Computed values

| Formula | Space group | System | Method | Remark | Result |
|---|---|---|---|---|---|
| In-Ga-Zn oxide (amorphous, 1:2:1 metal atomic ratio) | - | H atom (neighbours Ga at 1.71 Å (which has 3 O); nearest O at 2.25 and 2.35 Å) with the most spin in its sphere at interstitial H (charge 0; as H on metal; nearest metals Ga at 1.7 Å, Ga at 2.7 Å, In at 2.9 Å, Ga at 3.0 Å and Ga at 3.1 Å) | HSE06 on r2SCAN geometries | a learned potential made the glass; this form is never the stable one in HSE06 | isotropic ¹H HFCC 986 MHz; smallest-magnitude eigenvalue of the ¹H hyperfine matrix 977 MHz; principal value of A(¹H) with the second-largest magnitude 984 MHz; ¹H hyperfine coupling tensor principal component (largest in magnitude) 998 MHz |
| aluminium | Fm-3m | interstitial fluorine (F_{i}), most stable site, F next to 4 Al, F taken from F2 gas | RPBE on rescaled r2SCAN geometries | not checked against measurements | solution energy without ZPE correction -1.74 eV; solution energy including r2SCAN zero-point energy -1.73 eV |
| vapor-phase WO(NH2)2 splitting into neutral WO(NH2) and NH2 fragments | - | - | PBE0-D3(BJ)//ωB97X-D3(BJ) | not checked against measurements | ΔE_diss(0 K) 4.43 eV |
| α-quartz SiO2 | P3221 | interstitial F next to interstitial F, charge -1, spin 1/2, about C1 symmetry, nucleus: F with 1 Si at 1.70 Å, part of the defect, 2.46 Å from the atom with the most spin | DD-PBE0 on HSE06 geometries | this charge is never the stable one; HSE06, which gave the structure, may spread the hole too far | isotropic part of the fluorine-19 hyperfine coupling -25.8 MHz; ¹⁹F dipolar hyperfine coupling T (A∥ = A_iso + 2T) 4.76 MHz; ∫(ρ↑ − ρ↓) dV over the atom's Voronoi cell -0.003 electrons |
| intermediate in the aqueous cleavage of the Si-O bond of Si(CH(CH3)2)(OH)2-OSiH3 (a cluster model of a low-k film or a silane's monolayer) by HF2⁻ | - | 3 further explicit waters, etchant at 1 mol/L, associative path; at this point: adduct | ωB97M-V/SMD//B3LYP-D4 | - | WBI of the Si–O bond to the leaving group 0.57; IAO charge on the central Si atom 1.78 e; q_IAO(leaving O) -1.04 e; bond order (Wiberg) of the new Si–F linkage 0.40 |
| gas-phase ion-pair formation e⁻ + Ru(C4H6) → Ru⁻ + 1,3-C4H6⁺ + e⁻ | - | ligand: butadiene | PBE0-D3(BJ)//ωB97X-D3(BJ) | not checked against measurements; an atom's spin-orbit lowering may be too small | 0 K thermochemical threshold energy 10.17 eV |
| H_i near the Si3N4/GaN interface, both polar faces of GaN | - | 5.4 Å into the GaN from interface 2, the N face, (000-1), of GaN against Si3N4, bonded to 1 Ga + 1 N at charge +1, bonded to 3 Ga at charge -1 | HISS | one site in one model; a metastable level in HSE06; the H stays a proton, with its electrons on the stack's own atoms; the same calculation in HSE06 missed its lab check | trap energy ET − EV for the 0/-1 transition, with respect to the GaN valence band 2.38 eV |
| perovskite-phase BaTiO3 with 1 scandium and 1 tantalum co-substituted for titanium in every 8 formula units | - | lowest arrangement found, stress-free, space group Cm, pseudocubic axes a ≤ b ≤ c | r2SCAN+rVV10 | this method missed its lab check; the cell is polar, so this may be a frozen ferroelectric's response | soft-mode frequency ωs in the a direction 159 cm-1; soft-mode wavenumber along b 159 cm-1; soft-mode frequency (E ∥ c) 172 cm-1; relative weight of the soft mode in the phonon part of the permittivity (E ∥ a) 0.21; b-axis soft-mode contribution normalized to the b-axis ionic dielectric constant 0.21; Δε_soft/ε_ion along c 0.22 |
| solid Ru(C5Me5)(C5H7N2) (C5H7N2 has SMILES Cc1cc(C)[n-]n1) | - | molecular crystal, space group P212121, 4 formula units per primitive cell | rev-vdW-DF2 | - | dens. 1.568 g/cm^3; shortest cell axis length 10.665 Å; median(a, b, c) 10.807 Å; maximum lattice parameter, max(a, b, c) 12.183 Å; lowest optical phonon frequency at Γ 27 cm-1 |
| gas-phase dissociative ionization e⁻ + SiH2Et → SiHEt + H⁺ + 2 e⁻ | - | - | ωB97M-V//ωB97X-D3(BJ) | not checked against measurements | 0 K thermochemical threshold energy 16.21 eV |
| polar orthorhombic (Pca21) ZrO2 with Ge on 12.5% of the cation sites, with the dopants clustered on neighbouring sites | - | stress-free, Zr28Ge4O64 cell, single domain, axis 1 the long one and 3 along the polarization as counted from fluorite | PBEsol | not checked against measurements | piezoelectric tensor component e33 -1.86 C/m²; piezoelectric tensor component e31 -1.74 C/m²; piezoelectric tensor component e32 -1.74 C/m²; piezoelectric tensor component e15 -0.37 C/m²; piezoelectric tensor component e24 0.71 C/m² |
| interstitial C at the (10 -6 -4 1)/(8 -6 -2 -9) asymmetric grain boundary (70°) of hcp Ru | - | site ranked 29 of 94 from the most stable by a learned potential, 0.99 solute atoms per nm² | PBEsol | not checked against measurements | segregation energy, E_seg = E(segregated) − E(most stable site in bulk Ru) -0.86 eV |